Task: estimate the rev-vdW-DF2//r2SCAN+rVV10 result for the reaction Al(CH3)2* → AlCH3* + CH3* (decomposition of an adsorbed fragment; the group's CH3 moves to a surface Si atom that is three or more bonds from its site, and its Al atom bonds to a surface Si atom that is two bonds from its site) at the two atoms of one dimer (Si-Al(CH3)2 and Si-CH3) on Si(001)-(2×1), bare except at the reaction site (lateral cell area of 2.36 nm²) (remark: r2SCAN+rVV10 missed its lab check on barriers; a state with two lone dangling bonds may have a lower, spin-polarized form; the surface rearranged as it relaxed).
Answer: barrier height with respect to the start of the path 0.38 eV, reverse barrier 1.12 eV and energetic span of the reaction path (largest rise from any state to a later one) 0.38 eV

Task: estimate the r2SCAN+rVV10 result for the etch step (*O)SiF3 + HF(g) → *OH + SiF4(g) (HF breaking the last Si-O back bond, with a neighbouring group of the surface as the proton's relay; once the site has reacted with 2 HF) on α-cristobalite SiO2(101) with 4.9 ≡Si-OH per nm² (one OH per surface Si bearing it) (A = 1.63 nm² per surface cell) (remark: this method missed its lab check on barriers).
Answer: ΔE‡ relative to the adsorbed state 1.60 eV, E_TS relative to the separated reactants 0.88 eV and activation energy of the reverse reaction, measured from the adsorbed products 1.40 eV

Q: What does ωB97M-V//r2SCAN+rVV10 give for the reaction SiCl2(g) + H* → SiHCl2* (insertion in a surface bond) at a surface Si atom on H-covered 4H-SiC(11-20) (1.07 nm² cell) (remark: not checked against measurements)?
A: The transition-state energy relative to the adsorbed state is 0.97 eV, the TS energy vs. separated reactants is 0.46 eV, the reverse barrier is 1.91 eV and the energetic span of the reaction path (largest rise from any state to a later one) is 0.97 eV.

Task: estimate the rev-vdW-DF2//r2SCAN+rVV10 result for the reaction O-H* + hexyne → O-(hexyne·H)* (hexyne = 3-hexyne) on β-Si3N4(0001) with 6.0 OH and 6.0 NH per nm² (1.50 nm² cell) (remark: r2SCAN+rVV10 missed its lab check on barriers; the slab has a lower form).
Answer: ΔE‡ (from the adsorbed state) 1.69 eV and apparent activation energy relative to the separated reactants 1.12 eV

Q: What does ωB97M-V//r2SCAN+rVV10 give for the reaction O-H* + Si(OEt)4 → O-Si(OEt)3* + EtOH (first ligand exchange) on hydroxyl-terminated α-Al2O3(0001), 15.3 bridging OH per nm² (lateral cell area of 1.37 nm²) (remark: r2SCAN+rVV10 missed its lab check on barriers; a lower path may exist; the saddle covers only part of the step)?
A: The transition-state energy relative to the adsorbed state is 0.89 eV, the TS energy vs. separated reactants is -0.25 eV, the reverse reaction barrier relative to the adsorbed product state is 1.37 eV and the E_a,overall incl. desorption (largest energy increase from any state to a later one) is 0.89 eV.

Task: estimate the HSE06-D3(BJ)//r2SCAN+rVV10 with a ωB97M-V cluster correction result for the reaction SbH3(g) → SbH2* + H* (dissociative adsorption) at the two atoms of one dimer (bare Ge and bare Ge) on H-terminated Si(001)-(2×1) except at the reaction site (lateral cell area of 2.36 nm²) (remark: r2SCAN+rVV10 missed its lab check on barriers).
Answer: transition-state energy relative to the adsorbed state 0.74 eV, TS energy vs. separated reactants -0.15 eV and reverse barrier 2.18 eV